First-principles data

We ran PBEsol on tetragonal CsCoC4O4 (I-4, tetragonal) ((001) plane strained biaxially by -1.5%) and found that its theoretical VBM–CBM gap is 3.78 eV. We ran r2SCAN on monoclinic CsRbAg6Te4 (C2/m, monoclinic) (+0.8% uniaxial strain parallel to [001]) (remark: doubtful: the result may have an error that comes from the set-up or the analysis) and found that its m_h* (harmonic average over directions) is 0.559 m_0.